Task: estimate the DFT (r2SCAN) result for BaRhGa (P4/nmm).
Answer: calculated VBM–CBM gap 0.00 eV